Simulation summary

compound, symmetry, case, theory, remark, result
rhombohedral neodymium oxide fluoride, -, positive charge carriers (holes), HSE06 hybrid DFT, -, maximum S²σ/τ at 300 K 18 ×10¹⁰ W/(m K² s); maximum S²σ/τ at 600 K 32 ×10¹⁰ W/(m K² s); maximum S²σ/τ at 900 K 38 ×10¹⁰ W/(m K² s)
CdBeTe2, "Cm, monoclinic", positive charge carriers (holes), r²SCAN + spin-orbit coupling, -, highest power factor normalised by the relaxation time at 300 K with a Seebeck coefficient of magnitude no less than 100 microvolts per K 3.3 ×10¹⁰ W/(m K² s); highest power factor normalised by the relaxation time at 600 K with a Seebeck coefficient of magnitude no less than 100 microvolts per K 16 ×10¹⁰ W/(m K² s)
LaNb7O12, "P2_1/c, monoclinic", positive charge carriers (holes), r²SCAN + spin-orbit coupling, "The undoped crystal's own electrons and holes change the coefficient by 10 μV/K or more up to 10¹⁹ per cm³ at 600 K and up to 10²⁰ at 900 K, and the second set's often at heavier doping and lower temperature too. Those values hang on the gap, and on giving electrons and holes the same relaxation time. r2SCAN usually makes a gap too narrow. In the DFT code and without spin-orbit coupling, HSE06 gives these bands a gap of 1.21 eV", maximum S²σ/τ at 300 K 4.5 ×10¹⁰ W/(m K² s); maximum S²σ/τ at 600 K 5.8 ×10¹⁰ W/(m K² s); maximum S²σ/τ at 900 K 5.8 ×10¹⁰ W/(m K² s)
InGeTe3, "P-31m, trigonal", mobile electrons, r²SCAN + spin-orbit coupling, "The undoped crystal's own electrons and holes change the coefficient by 10 μV/K or more up to 10¹⁸ per cm³ at 600 K and up to 10¹⁹ at 900 K, and the second set's often at heavier doping and lower temperature too. Those values hang on the gap, and on giving electrons and holes the same relaxation time. r2SCAN usually makes a gap too narrow. HSE06 gives these bands a gap of 0.78 eV", maximum S²σ/τ at 300 K 10 ×10¹⁰ W/(m K² s); maximum S²σ/τ at 600 K 29 ×10¹⁰ W/(m K² s); maximum S²σ/τ at 900 K 47 ×10¹⁰ W/(m K² s)
TlAlSiO4, "Pnma, orthorhombic", mobile electrons, r²SCAN + spin-orbit coupling, -, maximum S²σ/τ at 300 K 3.1 ×10¹⁰ W/(m K² s); maximum S²σ/τ at 600 K 8.5 ×10¹⁰ W/(m K² s); maximum S²σ/τ at 900 K 15 ×10¹⁰ W/(m K² s)
Ag2HgSnTeS3, "Cm, monoclinic", mobile electrons, r²SCAN + spin-orbit coupling, "The undoped crystal's own electrons and holes change the coefficient by 10 μV/K or more up to 10¹⁸ per cm³ at 300 K, up to 10¹⁹ at 600 K and up to 10¹⁹ at 900 K, and the second set's often at heavier doping and lower temperature too. Those values hang on the gap, and on giving electrons and holes the same relaxation time. r2SCAN usually makes a gap too narrow. HSE06 gives these bands a gap of 0.66 eV", maximum S²σ/τ at 300 K 0.94 ×10¹⁰ W/(m K² s); maximum S²σ/τ at 600 K 3.3 ×10¹⁰ W/(m K² s); maximum S²σ/τ at 900 K 8.5 ×10¹⁰ W/(m K² s)
Ba2Cu2O3, "C2/m, monoclinic", mobile electrons, r²SCAN + spin-orbit coupling, -, highest power factor normalised by the relaxation time at 300 K with a Seebeck coefficient of magnitude no less than 100 microvolts per K 5.1 ×10¹⁰ W/(m K² s)
HfNb(PO4)3, "R3c, rhombohedral", positive charge carriers (holes), HSE06 + spin-orbit coupling, "The holes are so heavy that they may hop rather than move in bands, which the calculation assumes", maximum S²σ/τ at 300 K 8.9 ×10¹⁰ W/(m K² s); maximum S²σ/τ at 600 K 10 ×10¹⁰ W/(m K² s); maximum S²σ/τ at 900 K 11 ×10¹⁰ W/(m K² s)